Calculated properties

When the gas-phase reaction ReF6 → ReF5 + F is calculated with a collision-limit estimate on CCSD(T)//PBE0-D3(BJ) (remark: not checked against measurements; spin-orbit coupling is treated only roughly), the upper bound on log10(k∞/s⁻¹) at 200 °C is -23.3, the upper bound on log10(k∞/s⁻¹) at 300 °C is -16.2 and the upper bound on log10(k∞/s⁻¹) at 400 °C is -11.2.
When the wet-etch step in which aqueous F⁻ breaks the Si-Sn bond of the SiGeSn cluster model SiH₂(OH)-SnH₃ (3 further explicit waters, etchant at 1 mol/L, direct path with no adduct) is calculated with DLPNO-CCSD(T)/CBS//B3LYP-D4 plus ωB97M-V/SMD solvation (remark: this method missed its lab check), the Gibbs free energy of the reactant complex relative to the separated reactants at 25 °C is 25.0 kJ/mol, the free energy ΔG at 25 °C of the first activated complex, in which Si-F forms as Si-Sn breaks, taking the separated reactants as zero is 55.1 kJ/mol, the relative free energy of the post-cleavage intermediate carrying a new group on its center (25 °C, sum of isolated reactants set to zero) is -11.3 kJ/mol, the Gibbs free energy of the second transition state (H transfer) relative to the separated reactants at 25 °C is 18.2 kJ/mol and the relative Gibbs energy of the post-reaction complex (25 °C, separated reactants as zero) is -47.0 kJ/mol.
When the reaction GaCl2* + F* + SiCl4(g) → GaCl3* + SiFCl3(g) at a top Ga atom (originally bonded to 5 F) on non-crystalline GaF₃ (1.39 nm² cell) is calculated with r2SCAN+rVV10 (remark: not checked against measurements; a state may be metastable; one site of one small amorphous model), the ligand uptake energy (negative = exothermic) is -0.49 eV.
When the gas-phase reaction Sn(nBu)Cl3 → SnHCl3 + C4H8 (C4H8: 1-butene) is calculated with PBE0-D3(BJ) (remark: not checked against measurements), the reaction enthalpy at 298 K is 139.5 kJ/mol and the entropy change of the reaction at 298 K and 1 bar is 163 J/(mol K).